First-principles data

complex of one oxygen vacancy and 2 hydrogen atoms near the a-HfO2/a-SiO2 interface, 2.7 Å deep in a-HfO2, measured from interface 1 by DFT-r2SCAN (remark: one site in one model; a metastable level in HSE06; the same calculation in HSE06 missed its lab check) -> (+1/0) charge transition level above the VBM of amorphous HfO2 1.88 eV